Crystal	Symmetry	Method	Remark	Relative energy E_rel (reference: P63/mmc structure) [meV/atom]
BN	P-6m2	non-SCC DFTB+LJ (tight binding)	doubtful: it includes the strain energy of another functional's geometry	6.52